Simulation summary

HSE06 on r2SCAN geometries run on a-InZnO (In:Zn = 1:1), In atom (neighbours O at 2.11, 2.16, 2.20, 2.27 and 2.36 Å; H at 1.96 Å; nearest metal Zn at 3.38 Å; 1.96 Å from the defect) at an O vacancy holding two H (charge +2; as one H on metal and a hydroxyl; the missing O was bonded to 4 In; nearest metals In at 2.0 Å, In at 2.1 Å, In at 2.4 Å, In at 2.6 Å and In at 3.5 Å) (remark: such values missed their lab check, which had only other elements; a learned potential made the glass) finished: C_Q (e²qQ/h) of ¹¹⁵In = 201 MHz, electric-field-gradient (EFG) asymmetry η = 0.72
DFT-PBEsol run on perovskite SrTiO3 with 1 Sc for Ti and 1 F for O in 4 formula units, lowest arrangement found, stress-free, space group P1, pseudocubic axes a ≤ b ≤ c, single domain at 0 K and fixed strain (remark: the same calculation in r2SCAN+rVV10 missed its lab check; a very soft mode makes the permittivity uncertain along one axis; functionals disagree on how polar it is; the cell is polar, so this may be a frozen ferroelectric's response; omits the quantum motion that keeps real SrTiO3 non-polar) finished: avg. static dielectric constant κ = 98.5, static dielectric constant along a = 150, static dielectric constant along b = 69.9, ε_c(0) = 75.1
r2SCAN+rVV10 run on yttrium-doped tetragonal HfO2 (P42/nmc), 6.25% of cation sites, with O vacancies on 1.56% (compensating) plus 3.12% (uncompensated) of O sites, fully relaxed Hf30Y2O61 supercell, one special quasi-random structure (remark: this method missed its lab check; the cell is held, and may deform if free; functionals disagree widely) finished: orientationally averaged static dielectric constant, clamped cell = 40.5, minimum principal value of the static relative permittivity tensor at fixed strain = 20.8, middle principal static relative permittivity at fixed strain = 45.9, highest principal static relative permittivity at constant strain = 54.9
r2SCAN+rVV10 run on (Ga, Ta) co-doped rutile TiO2 with 4 Ga and 4 Ta on Ti sites in 8 formula units, lowest-energy configuration found, relaxed to zero stress, space group P-421m (remark: not checked against measurements) finished: mean bond distance around Ga = 1.989 angstrom, shortest Ga bond length = 1.955 angstrom, effective coordination number of Ga = 6, maximum atomic displacement of Ga relative to its ideal position = 0.01 angstrom, mean bond distance around Ta = 1.978 angstrom, shortest Ta bond length = 1.924 angstrom
DFT-r2SCAN run on interstitial H near the Si(001)/HfO2 interface, 7.9 Å into the Si from interface 2, the lower (001) face of Si against HfO2, bonded to 2 Si at charge +1, bonded to 1 Si at charge -1 (remark: one site in one model; a metastable level in HSE06; the same calculation in HSE06 missed its lab check) finished: ε(0/-1) − E_VBM, Si = 0.57 eV
r2SCAN-D4/SMD//B3LYP-D4 with no outer waters and a literature proton hydration energy run on aqueous half-reaction [Fe(C3H4N2)(H2O)5]³⁺ + e⁻ ⇌ [Fe(C3H4N2)(H2O)5]²⁺, ligand, in any protonation state: imidazole (remark: the same calculation in ωB97M-V/SMD missed its lab check; the method's mean absolute error on like measurements is 0.26 V) finished: standard reduction potential E° versus the standard hydrogen electrode = 1.01 V
DFT-r2SCAN run on interstitial hydrogen in amorphous gallium zinc oxide (Ga:Zn = 1:1), q = -1, O–H group with O–Ga = 1.85 Å, O–Zn = 2.03, 2.47 Å, H···O = 1.91 Å to the next O (remark: a learned potential made the glass; this method's wavenumbers just missed their lab check) finished: O-H stretching frequency in the harmonic approximation = 3432 cm⁻¹, bond length d(O-H) = 0.977 angstrom, Bader atomic charge of H = 0.60 e
rev-vdW-DF2 run on the reaction CH3CCHCCH2* → CH2CCHCCH2* + H* on Al-terminated θ-CuAl2(001) finished: length of the breaking C-H bond in the transition state = 1.79 angstrom, magnitude of the imaginary vibrational wavenumber at the saddle point, slab kept rigid = 623 cm⁻¹, net charge on the adsorbate at the saddle point (Bader partitioning) = -2.94 e, ZPVE correction to the forward barrier height = -0.16 eV
DD-RSH-CAM run on tetragonal rutile SnO2, boron substitutional on oxygen (B_O) (remark: an unsure finite-size correction; the host's gap may be too wide) finished: trap level E_t − E_v (3+/5+) = 2.60 eV, trap depth E_c − E_t (3+/5+) = 1.54 eV
ωB97M(2)//PBE0-D3(BJ) run on the gas-phase reaction As(OMe)3 → As(OMe)2 + OMe (remark: not checked against measurements) finished: bond dissociation enthalpy, ΔH_298 = 330.4 kJ mol⁻¹
harmonic free energies on r2SCAN+rVV10//rev-vdW-DF2 run on layer of NH3 adsorbed on the silicon-terminated (210) face of HfSi (indexed with b < c < a), periodic surface cell of 1.07 square nanometres (remark: not checked against measurements; rough, and ignores reactions) finished: θ_eq(200 °C, 10 Pa NH3) = 2.8 per nm², θ_eq(300 °C, 10 Pa NH3) = 0.9 per nm², θ_eq(400 °C, 10 Pa NH3) = 0.0 per nm²
rev-vdW-DF2 run on atomic Mo adsorbed on Mo(110) precovered with 10.7 O per nm², 1.12 nm² cell (remark: the layer has a lower arrangement that the search missed) finished: minimum Mo(ads)-Mo(surf) bond distance = 2.33 angstrom
r2SCAN+SOC + Boltzmann transport with a constant mean free path run on tetragonal LaRh2Ge2 (space group I4/mmm, #139), structure optimized with r2SCAN (remark: the same calculation in r2SCAN missed its lab check; a component's sign depends on the scattering that is assumed; so anisotropic that a polycrystal's value can lie far from the mean) finished: initial slope dρ_H/dB of the ordinary Hall resistivity for B ∥ a at 295 K (negative if electron-like) = 3.34 ×10⁻¹⁰ m³/C, ordinary part of the weak-field Hall coefficient at 295 K for H//c (R_H < 0 if electron-like) = -5.01 ×10⁻¹⁰ m³/C, directional mean of the ordinary Hall coefficient for ω_cτ ≪ 1 at 295 K (R_H < 0 for electrons) = 0.556 ×10⁻¹⁰ m³/C
transition-state theory on rev-vdW-DF2//r2SCAN+rVV10 run on bare TiN(100), reaction Mo(PhEt)2 → Mo(PhEt)* + PhEt* (Mo(PhEt)2 = bis(ethylbenzene)molybdenum) at a full inhibitor layer of trimethoxy(propyl)silane (bound by Si(nPr)(OMe)3 → SiC5H13O2* + CH3O*; 1.7 per nm²), 1.78 nm² cell, gas at 10 Pa (remark: not checked against measurements; from a constrained structure, not a true saddle; with estimated vibrations) finished: log10 k_fwd (k_fwd in s⁻¹, adsorbed reactant) at 250 °C = -32.6
r2SCAN+rVV10 run on amorphous SiOCN containing 11 atomic percent hydrogen (modeled as Si40O40N18C10H14), one H2 molecule, guest stationary in the most stable position of one cell, its centre 2.95 Å from the nearest atom of the empty glass, nearest guest–host pair H–H at 2.84 Å (remark: the glass is a bond-switching model) finished: highest harmonic normal-mode frequency of the gas species with the glass network fixed = 4340 cm⁻¹, 2nd highest harmonic eigenfrequency of the guest with the glass immobilised = 260 cm⁻¹, 3rd highest harmonic vibrational wavenumber of the guest in the rigid glass = 170 cm⁻¹, 4th highest harmonic normal-mode frequency of the gas species with the glass network fixed = 150 cm⁻¹
DFT-r2SCAN run on low-density a-InGaZnO4 (ρ = 5.53 g/cm³), Ga atom (with a share of the trapped electrons; neighbours O at 1.84, 1.84, 1.86 and 1.89 Å; nearest metal Ga at 2.70 Å; 2.25 Å from the defect) at an O vacancy (charge 0; the missing O was bonded to 1 In, 1 Ga and 2 Zn; nearest metals In at 1.9 Å, Zn at 2.0 Å, Zn at 2.2 Å, Ga at 2.3 Å and Zn at 3.6 Å) (remark: a learned potential made the glass) finished: s-electron gain inside the atomic sphere vs. the same atom with no defect = 0.04
ωB97M-V/C-PCM//B3LYP-D4 run on SiH2(CH3)(SiH2OH) + HF → SiH3(CH3) + SiH2F(OH) (in water), solutes in molecular (undissociated) form, 1 M in pure water, implicit solvation only (remark: checked against only a few measurements) finished: free-energy change ΔG from reactants to products at 25 °C = -158.3 kJ mol⁻¹
transition-state theory on HSE06-D3(BJ)//r2SCAN+rVV10 run on dimerized Si(100)-(2×1) with one terminal Si-F bond per dimer atom, etch step (*Si)2(*SiF)SiF + HF(g) → (*Si)(*SiF)SiF2 + *SiH (HF breaking the Si-Si back bond; doped with As; As in place of a subsurface Si, two bonds from the site), lateral cell size: 1.18 nm² (remark: r2SCAN+rVV10 missed its lab check on barriers; a state is metallic, and so sensitive to the k-mesh; for very heavy doping, and the dopant's effect is uncertain by about 0.1 eV; its electronic state is in doubt) finished: decadic logarithm of the barrier-crossing frequency per vacant site in s⁻¹ from the gas at 1 Torr and 25 °C = -19.8, decadic logarithm of the barrier-crossing frequency per vacant site in s⁻¹ from the gas at 1 Torr and 250 °C = -10.0, decadic logarithm of the barrier-crossing frequency per vacant site in s⁻¹ from the gas at 1 Torr and 600 °C = -4.6, log₁₀[k(25 °C)/s⁻¹] for reaction from the adsorbed complex = -15.7, log₁₀[k(250 °C)/s⁻¹] for reaction from the adsorbed complex = -3.7, log₁₀[k(600 °C)/s⁻¹] for reaction from the adsorbed complex = 2.7
ωB97M-V//ωB97X-D3(BJ) run on gas-phase dissociative ionization e⁻ + Co(CO)2(NO)(NCMe) → Co(CO)(NO)(NCMe)⁺ + CO + 2 e⁻, NCMe: acetonitrile (remark: not checked against measurements; far from the other functionals; spin-contaminated) finished: minimum energy thermochemically required for the reaction at 0 K = 7.23 eV
optB88-vdW//r2SCAN+rVV10 run on a-SiO2 slab with 4.1 surface OH per nm², reaction O-H* + HfCp2Me2 → O-Hf(C5H5)2Me* + CH4 (HfCp2Me2 = bis(cyclopentadienyl)dimethylhafnium) at a full inhibitor layer of bis(dimethylamino)dimethylsilane (bound by SiMe2(NMe2)2 + H* → SiC4H12N* + C2H7N; 2.1 per nm²), less one molecule per cell,, 1.45 nm² periodic slab model (remark: not checked against measurements; one patch of a glass that a learned potential made; the reference layer relaxed to a lower form; the slab has a lower form) finished: apparent activation energy relative to the separated reactants = -0.27 eV, activation barrier relative to the adsorbed state = 0.83 eV, ΔE‡ shift of the TS level by the inhibitor (inhibited − uninhibited, best site on each) = 0.78 eV, reaction energy to the adsorbed products, relative to the separated reactants = -2.50 eV, reaction energy from the separated reactants to the separated products = -2.31 eV
B2GP-PLYP-D3(BJ)//ωB97X-D3(BJ) run on polar dissociation of C4F10(g) to C2F5⁺ + C2F5⁻ by electron collision, parent molecule: decafluorobutane (remark: not checked against measurements) finished: minimum energy thermochemically required for the reaction at 0 K = 11.08 eV
ωB97X-D3(BJ) run on the transition state of the gas-phase abstraction RuCl4 + SiH3 → RuCl3 + SiH3Cl, doublet path finished: unsigned imaginary frequency ν_i = 145 cm⁻¹, sum of Hirshfeld charges on the atoms of the first reactant = 0.02 e, summed atomic spin populations Σρ_spin of the reactant 1 fragment = 0.12
rev-vdW-DF2 run on Si(CH3)3(N(C(CH3)(NCH(CH3)2))(CH(CH3)2)) adsorbed on Co(0001) finished: ZPE change on adsorption = -0.05 eV, total net Bader charge summed over the adsorbate atoms = -0.03 e, adsorption-induced work function shift Δφ for a surface area of 1.33 nm² per adsorbate = -0.75 eV, highest-frequency harmonic mode of the adsorbate = 3044 cm⁻¹
transition-state theory on optB88-vdW//r2SCAN+rVV10 (no better than guessing on published processes) run on bare W(110) versus amorphous SiO2 with 4.1 OH per nm², initial uptake of (1-ethyl-1,4-cyclohexadiene)(ethylbenzene)ruthenium with no inhibitor, precursor at 10 Pa (remark: r2SCAN+rVV10 missed its lab check on sticking probabilities; first steps on ideal surfaces, not a film's selectivity; one patch of a glass that a learned potential made; the reference surface relaxed to a lower form; the slab has a lower form; this approach missed its lab check on selectivity; uptake on SiO2 is rough; uptake on W(110) may be too high) finished: log10 uptake rate on W(110) minus log10 uptake rate on SiO2 at 150 °C = 0.9
DFT-r2SCAN run on a Si dangling bond (backed by two Si and one O) near the interface of HfO2/SiO2 on Si(001) (model 2), 0.6 Å into the Si from interface 4, the lower (001) face of Si against SiO2, Fermi level at the VBM of Si, against H2 molecules (remark: one site in one model; not checked against measurements) finished: defect formation energy at charge +1, measured from the H-passivated configuration of the site = 1.40 eV, defect formation energy at charge 0, measured from the H-passivated configuration of the site = 1.33 eV, defect formation energy at charge -1, measured from the H-passivated configuration of the site = 2.20 eV
r2SCAN+rVV10 run on scandium-doped Hf0.5Zr0.5O2, monoclinic P21/c polymorph, 12.5% cation-site substitution, 3.12% of O sites vacant as compensation, fully relaxed Hf14Zr14Sc4O62 supercell, one special quasi-random structure (remark: not checked against measurements) finished: average high-frequency dielectric constant ε_∞ = 4.63
r2SCAN on r2SCAN+rVV10 geometries run on Si46N32C26H28 model of a-SiCN:H at 21 at% H, one H2O molecule, passing through a ring of 4 Si, 3 C and 1 N at one cell's bottleneck, centered 1.4 Å from the nearest atom of the glass before gas insertion, closest approach H to C 1.51 Å (remark: not checked against measurements; the glass is a bond-switching model; for the intact gas, which may also react with the glass; a lower path may be missing) finished: permeation energy barrier ΔE_perm (top of the easiest pathway through the glass, with the free gas as zero) = 5.59 eV, activation energy for diffusion, from the most stable site to the top of the easiest path through the glass = 5.94 eV
harmonic transition-state theory on RPBE//rev-vdW-DF2 run on the reaction CH3CC* → CH2CC* + H* on Si-terminated C49-TiSi2(021) (axes a < c < b) finished: 200 °C forward rate constant, log10(k/s⁻¹) = -0.1, 300 °C forward rate constant, log10(k/s⁻¹) = 2.1, 400 °C forward rate constant, log10(k/s⁻¹) = 3.7, log10 k_b (s⁻¹ per site, unit coverages) at 300 °C = 4.3
TASK run on oxygen vacancy with 2 incorporated hydrogen atoms near the interface of amorphous Al2O3 on amorphous InGaZn4O7, within non-crystalline InGaZn4O7, 0.2 Å from interface no. 2 (remark: one site in one model; one charge is only metastable; includes a wider rearrangement of the stack; the same calculation in HSE06 missed its lab check) finished: defect level (+2/+1) above E_V of a-InGaZn4O7 = 3.78 eV, defect level (+2/0) above E_V of a-InGaZn4O7 = 2.62 eV
RPBE//rev-vdW-DF2 run on layer of adsorbed C6H6 on Si-terminated hexagonal MoSi2(10-11), periodic surface cell of 1.78 square nanometres (remark: not checked against measurements) finished: mean adsorption energy per adsorbate at 3.9 per nm² (negative values mean binding) = 0.32 eV
r2SCAN with HSE06 band edges run on 4H-SiC, tantalum interstitial (Ta_i) (remark: a lower state may be missing; spin-orbit coupling matters here, and is left out; less sure for a partly filled d or f shell; a charge may not be stable; an unsure finite-size correction; the host's gap may be too narrow) finished: trap level E_t − E_v (4+/5+) = 0.04 eV, trap depth E_c − E_t (4+/5+) = 3.10 eV
ωB97M-V//ωB97X-D3(BJ) run on the gas-phase dissociation HfF(OH)3⁺ → HfF(OH)2⁺ + OH (remark: not checked against measurements) finished: fragmentation energy at 0 K = 1.64 eV